Computed values

With ωB97X-D3(BJ), we obtain for the reactant complex of the gas-phase protolysis Ta(CH3)3Cl2 + HI → Ta(CH3)2Cl2I + CH4 (singlet) a Ta-C bond length (bond that breaks during the reaction) of 2.14 angstrom, a Mayer bond order (MBO) of the Ta–C bond cleaved during the reaction of 1.12, a H-I bond length (bond that breaks during the reaction) of 1.61 angstrom, a Mayer bond order (MBO) of the H–I bond cleaved during the reaction of 0.96, a r(Ta–I) for the bond made in the reaction of 4.33 angstrom and a Ta-I Mayer bond order (bond formed by the reaction) of 0.06.